{"compound": "cubic F6Na3Sc", "space_group": "Fm-3m, no. 225", "method": "WC", "computed bandgap energy [eV]": 5.9}
{"compound": "W4Mo3", "space_group": "Fmm2", "method": "PBEsol", "lattice parameter along the a axis [Å]": 3.145, "b [Å]": 4.448, "cell parameter along the c axis [Å]": 31.17, "calculated density [g/cc]": 15.59, "mean distance to the closest neighbouring atom [Å]": 2.721, "smallest first-neighbour distance of tungsten [Å]": 2.721}
{"compound": "rhombohedral ordered SnSe0.5Te0.5", "space_group": "R-3m, no. 166", "system": "6 GPa", "method": "PET-OMat-S (machine-learned potential)", "volume [Å³ per atom]": 27}
{"compound": "PtPdS4", "system": "sheet, +3% biaxial strain in its plane", "method": "PET-MAD-S 1.6 (machine-learned potential)", "energy relative to the unstrained structure [meV atom⁻¹]": 16.39, "mean normal membrane stress (tension positive) [N/m]": 2.346}